At the TM level, a neutral N interstitial in MgRhSi2 [Cmcm] (32-atom cell, from the pure elements) (remark: doubtful: it includes the strain energy of another functional's geometry) shows an E_form of -0.2 eV.
At the PBEsol level, a neutral Na vacancy defect in NaAlSi [P4/nmm] (24-atom supercell, referenced to the pure elements) (remark: doubtful) shows an E_form of 1.0 eV.
At the HSE06 level, a neutral Ta vacancy in SrTa3O6 [R3m] (50-atom cell, from the pure elements) (remark: doubtful: it includes the strain energy of another functional's geometry) shows an E_form of -1.2 eV.
According to LDA, a neutral Y-on-Al antisite in YPd2Al [P63/mmc] (32-atom cell, from the pure elements) (remark: doubtful: it includes the strain energy of another functional's geometry) has an E_form of 0.5 eV.
According to mBEEF, a neutral In-on-Al antisite defect (site 2 of 2) in In2Al3P5 [I-4m2] (30-atom supercell, referenced to the pure elements) has an E_form of 0.9 eV.
At the r²SCAN level, a neutral Nb-on-Ta antisite defect in TaNb2Mn3 [P4/mmm] (24-atom supercell, referenced to the pure elements) shows an E_form of 0.3 eV.
At the PBEsol+D3(BJ) level, the neutral Te self-interstitial in KInTe2 [I4/mcm] (32-atom supercell, referenced to the pure elements) (remark: doubtful: it includes the strain energy of another functional's geometry) shows an E_form of 0.9 eV.
At the LDA level, a neutral Te vacancy defect (site 2 of 2) in MoSeTe [P-3m1] (36-atom supercell, referenced to the pure elements) (remark: doubtful: it includes the strain energy of another functional's geometry) shows an E_form of 2.5 eV.